DFT results

r2SCAN+rVV10 predicts that C₁₆H₈Br₂F₄N₂ (space group P-1) has a hole mass (at 16° from c) of 2.3 m_e, a hole mass (at 10° from a) of 3.4 m_e and a hole mass (at 4° from the normal to the ac plane) of 17 m_e.

r2SCAN+U gives perovskite EuCrO₃ a net moment of 1.2 μB/atom.

r2SCAN+rVV10 gives La₄N₂Te₃ (space group C2/m) a volume of 29 Å³/atom.

r2SCAN gives La₄Y₃ (space group I4/mmm) a theoretical band gap of 0.0 eV.